Calculated properties

We ran HSE06 on r2SCAN+rVV10 geometries on a 6-layer stack of WS2 in AbA BcB AbA CaC AbA BcB stacking (sites lettered from the bottom, anions in capitals) (remark: not checked against measurements) and found that its projected weight of the highest-energy valence band state on layer 6 from the bottom is 3 %, its CBM at K vs. vacuum (top surface) is -3.899 eV, its fraction of the CBM probability density in layer 1 from the bottom is 0.00 %, its fraction of the CBM probability density in layer 2 from the bottom is 0.00 %, its fraction of the CBM probability density in layer 3 from the bottom is 0.00 % and its fraction of the CBM probability density in layer 4 from the bottom is 100 %.